Computed values

Ba2SrSnTe4 (space group Amm2); LDA (remark: doubtful: it includes the strain energy of another functional's geometry); energy of mixing from Ba3SnTe4 and Sr3SnTe4 in the Pmm2 structure: 12.55 meV/atom
BaSr5Sn2Te8 (space group Amm2); PBEsol0 (remark: doubtful: it includes the strain energy of another functional's geometry); energy of mixing from Ba3SnTe4 and Sr3SnTe4 in the Pmm2 structure: 1.404 meV/atom